Calculated properties

Task: estimate the DFT-r2SCAN result for Mn₃NiN (space group P4/mmm).
Answer: density of states within about 0.2 eV of the Fermi energy 0.759 states/eV per atom, DOS spin polarization near EF -6.11 % and maximum site-projected spin moment 3.786 μB

Task: estimate the DFT-PBE result for ZrMoN₂ (space group P-6m2) (-1% equibiaxial strain in (10-10)).
Answer: density of states within about 0.2 eV of the Fermi energy 0.466 states/eV per atom

Task: estimate the DFT-r2SCAN result for Zr2N (space group P42/mnm).
Answer: density of states within about 0.2 eV of the Fermi energy 0.446 states/eV per atom

Q: What does DFT-PBE give for HfZr2TiSi4 (space group Pm) (+2.4% biaxial strain in the (100) plane)?
A: The density of states within about 0.2 eV of the Fermi energy is 0.271 states/eV per atom.